compound & space group & functional & result \\
\hline
Bi$_2$SF$_4$ & P4$_2$/mnm & r2SCAN meta-GGA & shear modulus 45.5 GPa; Young's modulus 120 GPa; Poisson ratio 0.31; density 8.40 g/cm³; hydrostatic bulk modulus 106 GPa; universal anisotropy index 0.20 \\
InPd$_6$Mg$_5$ & Immm & r2SCAN meta-GGA & states at the Fermi level 0.37 per eV per atom \\
FeW$_2$ & I4/mcm & r2SCAN meta-GGA & mean Bader basin volume (W) 15.4 Å³; mean Bader basin volume (Fe) 11.4 Å³ \\
SnZn$_2$Ti$_3$ & Cmmm & r2SCAN meta-GGA & electrons per atom (filled shells, Ti 3d) 3.1; band centre from the Fermi level (filled shells, Ti 3d) -1.82 eV; electrons per atom (filled shells, Zn 3d) 9.9; band centre from the Fermi level (filled shells, Zn 3d) -7.48 eV; electrons per atom (filled shells, Sn 5s) 1.5; band centre from the Fermi level (filled shells, Sn 5s) -8.50 eV \\